(101) surface of α-cristobalite SiO2 with 4.9 Q³ silanols per nm², reaction O-SiH2(NHtBu)* + NH3 → O-SiH(NH2)(NHtBu)* + H2 (co-reactant's ligand exchange; following O-H* + SiH2(NHtBu)2 → O-SiH2(NHtBu)* + tBuNH2; the grafted Si is bonded to one O of the surface), slab area 1.63 nm² per cell / transition-state theory on HSE06-D3(BJ)//r2SCAN+rVV10 with a ωB97M-V cluster correction (remark: r2SCAN+rVV10 missed its lab check on barriers; a higher saddle may lie on the way) / base-10 logarithm of the forward reaction rate constant (s⁻¹) from the adsorbed complex at 300 °C: -4.0 / base-10 logarithm of the forward reaction rate constant (s⁻¹) from the adsorbed complex at 400 °C: -1.8